DFT results

At the PBEsol level, rhombohedral CaWO3 in R-3c shows a calculated band gap of 0.0 eV.
According to HSE06, tetragonal Ag2Cu2TiTe4 in I-42m (-1.5% isotropic strain within the (001) plane) has a calculated band gap of 1.6 eV.